{"compound": "WMo3S8", "space_group": "Pmm2", "system": "Sb substitutional on S (site 4 of 4), sublattice concentration 1/16", "method": "r2SCAN+rVV10", "remark": "doubtful: the moment doesn't fit the electron count, so bands are partly filled on this k-mesh", "net spin moment of the cell [μB]": 0.875, "largest spin moment on one atom [μB]": 0.153}
{"compound": "CoPt2Ni", "space_group": "Pmmm", "system": "Al substitutional on Ni, 25% Al substitution", "method": "DFT-PBE", "density of states within about 0.4 eV of the Fermi level [states/eV per atom]": 1.132, "spin polarisation near the Fermi level [%]": -51.17, "net spin moment of the cell [μB]": 11.83, "largest spin moment on one atom [μB]": 1.923}
{"compound": "hcp Mn", "space_group": "P63/mmc", "system": "(0001) surface, 4.0 Å film", "measured": "Mn (bcc): work function = 4.1 eV", "method": "DFT (LDA)", "remark": "doubtful", "work function [eV]": 5.0}
{"compound": "Sn2GeSi(1 1 0) surface", "space_group": "C2/m", "system": "H-passivated thin film, t = 18.3 Å", "method": "DFT-PBE", "electron affinity [eV]": 4.2}
{"compound": "ZrTiInN(11-20) surface", "space_group": "P-6m2", "system": "4.8 Å thick layer", "method": "DFT-PBE", "density of states within about 0.2 eV of the Fermi level [states/eV per atom]": 0.531}
{"compound": "P2SeS2", "space_group": "Cm", "method": "PBE+D3(BJ)", "mean distance from Se to its 3 nearest neighbours [Å]": 2.479, "mean distance from S to its 3 nearest neighbours [Å]": 2.358}
{"compound": "lanthanum oxytelluride(1 0 1) surface", "space_group": "I4/mmm", "system": "11.8 Å thick layer", "method": "DFT-PBE", "mean distance to the nearest neighbour [Å]": 2.534, "distance between the film's outermost nuclei [Å]": 10.14, "shortest distance between two atoms [Å]": 2.243}
{"compound": "YSc4N5", "space_group": "Immm", "method": "PET-OMAD-S (machine-learned potential)", "formation energy [eV/atom]": -2.0}